{"compound": "c-BN", "system": "carbon replacing nitrogen neighboring sulfur replacing nitrogen, charge +1, spin 1/2, about Cs symmetry, nucleus: B with 4 N at 1.56 to 1.58 Å, 3.97 Å from the atom with the most spin", "method": "HSE06 hybrid DFT", "remark": "in a test radical the isotropic part was over 25% off the all-electron value", "smallest-magnitude principal value of the ¹¹B hyperfine tensor [MHz]": 1.11, "¹¹B principal hyperfine component A2 (intermediate in magnitude) [MHz]": 1.28, "¹¹B hyperfine tensor eigenvalue of largest magnitude [MHz]": 7.46, "core-polarization correction to the ¹¹B Fermi-contact hyperfine coupling [MHz]": -1.65}